First-principles data

According to PBEsol+U, ZnSiO3 [Pnma, #62] has a hole conductivity effective mass (directional harmonic mean) of 2.020 m_e. According to HSE, Rb4CdAs2 [R-3m] (on the lattice of K4CdAs2) has a computed minimum direct band gap of 1.466 eV, a hole conductivity effective mass (directional harmonic mean) of 1.623 m_e, a shear modulus (VRH average) of 7.54 GPa, an E_VRH of 20.30 GPa, a stiffness matrix element C11 of 34.27 GPa and a stiffness matrix element C12 of 16.49 GPa. At the HSE06+D3 level, C18H10Cl2 [P-1] (at 2 GPa) shows a computed minimum direct band gap of 1.666 eV. At the HSE level, Sr6Ca6SnSi5 [P-6, #174] (-0.75% (0001) biaxial strain) shows a computed minimum direct band gap of 0.396 eV.